Q: What does r2SCAN+U give for hexagonal CsV$_{3}$F$_{9}$ (space group P6/mmm)?
A: The cell volume per atom is 15 Å3/atom.

Q: What does r2SCAN+rVV10 give for orthorhombic SbTe (space group Imm2)?
A: The ε″ (interband, 3 eV) is 17 and the ε″ (interband, 5 eV) is 4.6.

Task: estimate the r²SCAN result for cubic CaMgAgIn (space group F-43m) (remark: metallic, and in good metals electrons carry most of the heat).
Answer: bulk modulus divided by modulus of rigidity 2.90, longitudinal wave velocity 3.68 km s⁻¹, transverse speed of sound 1.79 km s⁻¹, Debye sound velocity v$_{D}$ 2.01 km s⁻¹, T$_{Debye}$ 210 K and minimum lattice thermal conductivity κ$_{min}$ 0.50 W/(m K)

Task: estimate the HSE result for monoclinic RbTl(CO$_{3}$)$_{2}$ (space group C2/c).
Answer: calculated smallest valence-to-conduction band separation at the same k-point 3.72 eV, calculated band-gap energy (incl. SOC) 3.32 eV and calculated spin-orbit-corrected direct band-gap energy 3.74 eV

Task: estimate the r²SCAN result for tetragonal Ta$_{4}$Mn (space group I4/m).
Answer: shortest Ta–Mn bond length 2.68 angstrom

Task: estimate the r²SCAN result for tetragonal Ti$_{4}$CoRh (space group P4/mmm).
Answer: G 83.4 GPa, modulus of elasticity 212 GPa, negative ratio of transverse to axial strain 0.27, calculated density 6.60 g cm⁻³, bulk modulus B 155 GPa and universal anisotropic index 0.10

Task: estimate the r²SCAN result for tetragonal Y$_{2}$TiPd$_{9}$ (space group P4/mmm).
Answer: ε″ (interband, 3 eV) 28 and ε″ (interband, 5 eV) 8.6

Task: estimate the r²SCAN result for monoclinic Ca$_{8}$Ga$_{2}$Sn (space group C2/m).
Answer: number of electrons in occupied 4s states per Ga atom 1.6, gallium 4s band centre (filled states only, Fermi level at zero) -6.03 eV, number of electrons in occupied 4p states per Ga atom 3.9, gallium 4p band centre (filled states only, Fermi level at zero) -1.36 eV, number of electrons in occupied 5s states per Sn atom 1.7 and tin 5s band centre (filled states only, Fermi level at zero) -7.43 eV